NbVMo₂ in F-43m; r2SCAN; electrons' mean free path at 300 K 10.85 nm
MgZrRhIn in F-43m; r2SCAN; electrons' mean free path at 300 K 2.822 nm
CaCu in Pm-3m; r2SCAN; electrons' mean free path at 300 K 7.187 nm
niobium monosulfide in P-6m2; PBEsol; electrons' mean free path at 300 K 5.175 nm